Simulation summary

According to r2SCAN+rVV10, the antipolar Pbca phase of Hf0.5Zr0.5O2 with 12.5% Ti substitution on the cation sublattice (lattice-matched to the polar phase's (111) plane under -2% biaxial strain, own minimum-energy orientation, cation disorder from a single Hf14Zr14Ti4O64 SQS) has an effective CN of Ti of 6.4, an average bond length of Ti of 2.027 angstrom, an effective CN of Hf of 6.8, an average bond length of Hf of 2.118 angstrom, an effective CN of Zr of 6.8 and an average bond length of Zr of 2.130 angstrom.